{"formula": "SbTaS2Se2", "sg": "P-6m2", "xc": "DFT (LDA)", "remark": "doubtful: it includes the strain energy of another functional's geometry", "enthalpy of formation [eV atom⁻¹]": -0.4}
{"formula": "hexagonal Hf₃CN₂ (101̄0) surface", "sg": "P6₃22, hexagonal", "case": "14.2 Å film", "xc": "DFT-r2SCAN", "E_vac − EF [eV]": 3.9}
{"formula": "tetragonal WGeSi", "sg": "I4mm, tetragonal", "xc": "optB88-vdW", "V/N [A^3/atom]": 15}
{"formula": "cubic LaZn₂", "sg": "Fd3̄m, cubic", "case": "Al(Zn) defect, 6.25% Al", "xc": "DFT-PBE", "lattice constant a [angstrom]": 7.997, "⟨dNN⟩ (dopant site, 6-fold coordination) [angstrom]": 2.834, "lattice volume change on a per-atom basis [%]": -0.078}
{"formula": "orthorhombic CsCNS", "sg": "Pnma, orthorhombic", "case": "B(C) defect, 12.5% B", "xc": "DFT (LDA)", "total magnetic moment per cell [Bohr magnetons]": 1, "highest spin magnetic moment among all atomic sites [Bohr magnetons]": 0.549}
{"formula": "rhombohedral Pb₃Sn₂Ge₅", "sg": "R3m, rhombohedral", "case": "Bi(Sn) defect (site 1 of 2), 12.5% Bi", "xc": "DFT-PBEsol", "density of electronic states g(E) within roughly 0.4 eV on either side of the Fermi level [states/eV per atom]": 0.161}
{"formula": "vanadium phosphide", "case": "(101̄0)-oriented film, about 8 Å thick, with S for the outermost P", "xc": "DFT-PBEsol", "remark": "doubtful", "magnetization M [Bohr magnetons per atom]": 0.1}
{"formula": "tetragonal PbCdO₂", "sg": "P4mm, tetragonal", "xc": "DFT-r2SCAN", "directionally averaged hole effective mass (harmonic mean) [mₑ]": 0.969}
{"formula": "Sr4MgZnN4", "sg": "Cmmm", "xc": "DFT-r2SCAN", "V/N [A^3/atom]": 20}
{"formula": "trigonal AlGa₅N₆ (101̄0) surface", "sg": "P31m, trigonal", "case": "4.8 Å film", "xc": "vdW-DF-C09", "ionization potential (IP) [eV]": 5.6}
{"formula": "sinoite (disilicon dinitride oxide)", "case": "(010) slab, 11.0 Å film", "xc": "DFT (LDA)", "remark": "doubtful: it includes the strain energy of another functional's geometry", "surface energy [J m-2]": 2.3}
{"formula": "SnSi3C2Ge2", "sg": "P3m1", "xc": "r2SCAN+SOC", "density of electronic states g(E) within roughly 0.4 eV on either side of the Fermi level [states/eV per atom]": 0.095}
{"formula": "hexagonal Nb₄C₂PS", "sg": "P6̄m2, hexagonal", "case": "O(C) defect, under +2.4% of biaxial strain in the (0001) plane, 1 in 8", "xc": "DFT-r2SCAN", "density of electronic states g(E) within roughly 0.4 eV on either side of the Fermi level [states/eV per atom]": 0.407}
{"formula": "hexagonal boron phosphide", "sg": "P6₃/mmc, hexagonal", "case": "2D sheet, 2 layers", "xc": "rSCAN", "E_vac − E_CBM [eV]": 4.9}
{"formula": "β-strontium disilicide", "sg": "I4₁/amd, tetragonal", "xc": "DFT-r2SCAN", "density of electronic states g(E) within roughly 0.2 eV on either side of the Fermi level [states/eV per atom]": 0.288}
{"formula": "rhombohedral InSc₃N₄ (112̄0) surface", "sg": "R3̄m, rhombohedral", "case": "8.1 Å film", "xc": "DFT (LDA)", "ionization potential (IP) [eV]": 3.8}
{"formula": "tetragonal GeSiO₄ (110) surface", "sg": "I4₁md, tetragonal", "case": "4.3 Å film", "xc": "DFT-PBEsol", "ionization potential (IP) [eV]": 8.7}
{"formula": "monoclinic InAg (100) surface", "sg": "C2/m, monoclinic", "case": "7.3 Å film", "xc": "DFT-PBE", "surface energy [J m-2]": 0.5}
{"formula": "tetragonal ZrHfCN", "sg": "P4/mmm, tetragonal", "xc": "DFT-PBE", "V/N [A^3/atom]": 12}
{"formula": "tetragonal lead(IV) sulfide", "sg": "I4/mcm, tetragonal", "case": "neutral Sᵢ defect, 24-atom cell, S-rich", "xc": "rSCAN", "remark": "doubtful: it includes the strain energy of another functional's geometry", "E_f [eV]": 1.8}
{"formula": "anti-PbCl2-type rubidium sulfide", "xc": "PBE0@PBE", "computed minimum direct band gap [eV]": 3.838}
{"formula": "B2 LiMg", "sg": "Pm-3m", "xc": "PET-OMat-S (machine-learned potential)", "Hill shear modulus [GPa]": 15.68, "aggregate Young's modulus Y (VRH) [GPa]": 38.78, "VRH Poisson's ratio": 0.237, "longitudinal acoustic velocity (polycrystalline average) [km s⁻¹]": 5.927, "S-wave velocity of the polycrystalline material [km s⁻¹]": 3.481, "elastic Debye temperature θD [K]": 422.9}
{"formula": "trigonal Al₂GaN₃", "sg": "P3m1, trigonal", "case": "neutral V(N) defect (next to 1 Al and 3 Ga), 24-atom cell, from the pure elements", "xc": "DFT-PBEsol", "E_f [eV]": 3.8}
{"formula": "rhombohedral SnGe (112̄0) surface", "sg": "R3̄m, rhombohedral", "case": "4.3 Å film, hydrogen-capped", "xc": "DFT-r2SCAN", "remark": "doubtful: it includes the strain energy of another functional's geometry", "surface energy γ relative to the bulk crystal and gas-phase H₂ [J m-2]": 0.297}
{"formula": "orthorhombic tantalum pentoxide (010) surface", "sg": "Pmmn, orthorhombic", "case": "19.5 Å film", "xc": "DFT-PBE", "ionization potential (IP) [eV]": 5.4}
{"formula": "tetragonal Fe₃Co", "sg": "P4/mmm, tetragonal", "xc": "DFT-PBEsol", "density of electronic states g(E) within roughly 0.2 eV on either side of the Fermi level [states/eV per atom]": 0.650, "mean magnitude of the group velocity on the Fermi surface [10⁵ m/s]": 3.231, "spin polarisation in the vicinity of the Fermi level [%]": -1.16, "highest spin magnetic moment among all atomic sites [Bohr magnetons]": 2.526}
{"formula": "alpha-lithium aluminate (112̄0) surface", "sg": "R3̄m, rhombohedral", "case": "5.7 Å film", "xc": "MACE-MPA-0 (machine-learned potential)", "surface energy [J m-2]": 1.8}
{"formula": "tetragonal SnSi₂ (100) surface", "sg": "I4₁/amd, tetragonal", "case": "8.2 Å film, hydrogen-capped", "xc": "WC", "ionization potential (IP) [eV]": 4.4}
{"formula": "ZrTiVN3", "sg": "P3m1", "xc": "MACE-MPA-0 (machine-learned potential)", "V/N [A^3/atom]": 10}
{"formula": "trigonal Na₄TeSeO₆", "sg": "P3, trigonal", "xc": "DFT-PBEsol", "V/N [A^3/atom]": 15}
{"formula": "cubic magnesium oxide (001) surface", "sg": "Fm3̄m, cubic", "case": "4.2 Å film", "xc": "DFT-HSE06", "E_vac − E_CBM [eV]": 1.6, "experiment": "MgO (Fm-3m): electron affinity 1 eV"}
{"formula": "orthorhombic Zn₂CrTe₃ (010) surface", "sg": "Imm2, orthorhombic", "case": "13.2 Å film", "xc": "DFT-PBE", "surface energy [J m-2]": 0.2}